DFT results

Within HSE06, the Li–Ag complex ($\mathrm{Li_{Zn}}$–$\mathrm{Ag_{Zn}}$) in B4 zinc oxide (charge -1, spin 1/2, about Cs symmetry, nucleus: Zn with 4 O at 1.94 to 1.99 Å, 3.0 Å from the atom with the most spin, mean of 2 alike) (remark: the isotropic part lacks core polarization) is found to have a ⁶⁷Zn principal hyperfine coupling constant (smallest in magnitude) of -2.96 MHz, a principal component of A(⁶⁷Zn) with the second-largest absolute value of -3.63 MHz and a ⁶⁷Zn HFC tensor eigenvalue of greatest magnitude of -4.89 MHz.

The Zn–Bi complex ($\mathrm{Zn_{Si}}$–$\mathrm{Bi_{Si}}$) in diamond cubic silicon (Fd-3m, no. 227) (charge 0, spin 1/2, about Cs symmetry, nucleus: Zn with 3 Si at 2.33 to 2.44 Å and 1 Bi at 2.66 Å, part of the defect, 2.44 Å from the atom with the most spin) was studied in HSE06 (remark: probably depends on the cell's size; the isotropic part lacks core polarization), where its ⁶⁷Zn principal hyperfine coupling constant (smallest in magnitude) equals -0.70 MHz, its principal component of A(⁶⁷Zn) with the second-largest absolute value equals -31.1 MHz and its ⁶⁷Zn HFC tensor eigenvalue of greatest magnitude equals -33.2 MHz.